Compound; System; Functional; Remark; Core-level C 1s binding energy (from the vacuum level of the adsorbate-free surface, calibrated to one measured line) [eV]
α-quartz SiO2(0001) with a geminal silanol density of 9.7 nm⁻²; "C atom (in C11H25HfN3; bonded to 3 H and N; 3.5 Å above the adsorbate-free surface's top heavy atom) of reacted HfCp(NMe2)3 (turned into C11H25HfN3 (with H2 from the slab, on O)), adsorbed at an areal density of 0.70/nm²"; r2SCAN ΔSCF on r2SCAN+rVV10 geometries; "its lab check passed, but had no case like this; other products may be lower"; 292.36